DFT results

a single gas-phase pair of neutral H and Re atoms (lowest-energy electronic solution found, vs. two non-interacting atoms) was studied in scalar-relativistic CCSD(T) (remark: not checked against measurements), where its potential energy of interaction with the atoms 0.07 Å apart equals 8174.5 eV, its potential energy of interaction with the atoms 0.1 Å apart equals 4656.7 eV, its potential energy of interaction with the atoms 0.125 Å apart equals 3189.6 eV, its potential energy of interaction with the atoms 0.15 Å apart equals 2285.5 eV, its potential energy of interaction with the atoms 0.2 Å apart equals 1270.9 eV and its potential energy of interaction with the atoms 0.25 Å apart equals 770.7 eV.
Within scalar-relativistic MP2, an isolated pair of neutral Be and Pb atoms (lowest electronic state found, relative to the separate atoms) (remark: not checked against measurements; lacks spin-orbit coupling, which matters here; less sure, as one determinant describes the pair poorly) is found to have a potential energy of interaction with the atoms 2.2 Å apart of -0.632 eV.
a single gas-phase pair of neutral Ru and W atoms (lowest-energy electronic solution found, vs. two non-interacting atoms) was studied in scalar-relativistic ωB97M-V (remark: not checked against measurements), where its potential energy of interaction with the atoms 0.8 Å apart equals 636.4 eV, its potential energy of interaction with the atoms 0.9 Å apart equals 371.9 eV and its potential energy of interaction with the atoms 1 Å apart equals 219.5 eV.
Within scalar-relativistic CCSD(T), a single gas-phase pair of neutral Zr and Te atoms (lowest-energy electronic solution found, vs. two non-interacting atoms) (remark: not checked against measurements; less sure, as one determinant describes the pair poorly) is found to have a potential energy of interaction with the atoms 1.4 Å apart of 54.29 eV.
a single gas-phase pair of neutral Si and Ar atoms (lowest-energy electronic solution found, vs. two non-interacting atoms) was studied in scalar-relativistic MP2 (remark: not checked against measurements), where its potential energy of interaction with the atoms 1.6 Å apart equals 6.925 eV, its potential energy of interaction with the atoms 1.8 Å apart equals 3.238 eV, its potential energy of interaction with the atoms 2 Å apart equals 1.558 eV, its potential energy of interaction with the atoms 2.2 Å apart equals 0.746 eV, its potential energy of interaction with the atoms 2.4 Å apart equals 0.336 eV and its potential energy of interaction with the atoms 2.6 Å apart equals 0.126 eV.
an isolated pair of neutral Li and Xe atoms (lowest electronic state found, relative to the separate atoms) was studied in scalar-relativistic Hartree-Fock (remark: not checked against measurements), where its potential energy of interaction with the atoms 0.1 Å apart equals 10761.2 eV, its potential energy of interaction with the atoms 0.125 Å apart equals 7451.3 eV, its potential energy of interaction with the atoms 0.15 Å apart equals 5455.8 eV, its potential energy of interaction with the atoms 0.2 Å apart equals 3241.5 eV, its potential energy of interaction with the atoms 0.25 Å apart equals 2060.2 eV and its potential energy of interaction with the atoms 0.3 Å apart equals 1370.5 eV.
Within scalar-relativistic PBE0, a single gas-phase pair of neutral Ga and Se atoms (lowest-energy electronic solution found, vs. two non-interacting atoms) (remark: not checked against measurements) is found to have a potential energy of interaction with the atoms 2 Å apart of -2.927 eV.
Within scalar-relativistic PBE0, a single gas-phase pair of neutral Al and Te atoms (lowest-energy electronic solution found, vs. two non-interacting atoms) (remark: not checked against measurements) is found to have a potential energy of interaction with the atoms 0.5 Å apart of 1276.4 eV, a potential energy of interaction with the atoms 0.6 Å apart of 753.5 eV, a potential energy of interaction with the atoms 0.7 Å apart of 465.9 eV, a potential energy of interaction with the atoms 0.8 Å apart of 285.5 eV, a potential energy of interaction with the atoms 0.9 Å apart of 177.7 eV and a potential energy of interaction with the atoms 1 Å apart of 114.2 eV.